{"compound": "CoAu5In4 (010) surface", "space_group": "Cm", "system": "6.6 Å thin film", "method": "r²SCAN", "remark": "doubtful", "work function [eV]": 4.42}
{"compound": "Sc4TiSb5", "system": "(001) film, approximately 14 Å thick, {100} in cubic notation, with zirconium replacing the outermost scandium", "method": "r²SCAN", "work function [eV]": 3.88}
{"compound": "UMn4P2 (100) surface", "space_group": "P4_2/mnm", "system": "10.4 Å thin film", "method": "GGA-PBEsol", "remark": "doubtful: the cells may be in different spin or electronic states, so their differences needn't come from the stated change", "work function [eV]": 4.64}
{"compound": "Sc3Pt4In", "space_group": "R-3m", "system": "(10-10) surface, 5.3 Å film", "method": "r²SCAN", "work function [eV]": 3.70}
{"compound": "V2NiCu (110) surface", "space_group": "P4/mmm", "system": "7.0 Å thin film", "method": "r²SCAN", "work function [eV]": 4.25}
{"compound": "Ti2Pd2Ag (100) surface", "space_group": "P4/mbm", "system": "3.7 Å thin film", "method": "HISS", "work function [eV]": 3.96}
{"compound": "Ti3Ni2", "space_group": "P4/mmm", "system": "(110) surface, 8.4 Å film", "method": "GGA-PBEsol", "work function [eV]": 3.94}
{"compound": "Au6CuSn12", "space_group": "R-3", "system": "(10-11) surface, 7.7 Å film", "method": "optB86b-vdW", "work function [eV]": 4.32}